| Compound | Space group | Method | Remark | Formation energy per atom [eV per atom] |
|---|---|---|---|---|
| LaCoPdSb₂ | P4/nmm | DFT (r2SCAN) | - | -0.8 |
| TiNiPtAl | F-43m | SOGGA11 | - | -0.9 |
| TeAsCl | C2/m | rev-vdW-DF2 | - | -0.4 |
| CaNi₂Sb₂ | I4/mmm | DFT (r2SCAN) | - | -0.5 |
| Hf₂VSi₂Ge | Cmmm | r2SCAN+SOC | - | -0.3 |
| MnIr₂Al₃ | P4/mmm | DFT (PBEsol) | - | -0.7 |
| Sr₂La₂ZnW₂O₁₂ | R3̄ | DFT (r2SCAN) | - | -3.0 |
| ordered Ni₂Si₀.₅Ge₀.₅ | Pmn2₁ | AM05 | doubtful: it includes the strain energy of another functional's geometry | -0.5 |
| InBi₂S₄ | Pbam | DFT (PBEsol) | - | -0.4 |
| Hf2TiVO8 | Pmmm | SOGGA | doubtful: it includes the strain energy of another functional's geometry | -3.1 |
| Bi6Se4S2Te3 | Cm | rev-vdW-DF2 | - | -0.3 |
| ordered In₀.₇₅Ga₀.₂₅Lu | P4/mmm | PET-OMAD-S (machine-learned potential) | - | -0.5 |
| Na₉AsTe₃ | Pm3̄m | DFT (r2SCAN) | - | -0.9 |
| K₂Se₅ (dipotassium pentaselenide) | C2/m | MS2 | doubtful: it includes the strain energy of another functional's geometry | -0.6 |
| Hf₂TaSi₂Ge | Cmmm | PET-MAD-S 1.6 (machine-learned potential) | - | -0.3 |
| BaPbAl₄O₈ | Pm | SevenNet-l3i5 (machine-learned potential) | - | -2.8 |
| HgInAsS | R3m | DFT (PBEsol) | - | -0.2 |
| Pd3Cu2In2 | C2/m | DFT (PBEsol) | - | -0.3 |
| Sc₃Ni₂Si₄ | C2/m | DFT (r2SCAN) | - | -0.8 |
| Pt₃Ir₂Al | Cmmm | SG4 | - | -0.3 |
| Pd₅Cu₂Sb | I4/mmm | DFT (r2SCAN) | - | -0.3 |
| Nb₂VS₂Se₄ | P3m1 | r2SCAN+D3(BJ) | - | -1.0 |
| Hf₅C₄O | R3̄m | OFR2 | doubtful: it includes the strain energy of another functional's geometry | -1.5 |
| Ru₂Cu₃PtAl₆ | P4/mmm | PET-OMat-S (machine-learned potential) | - | -0.5 |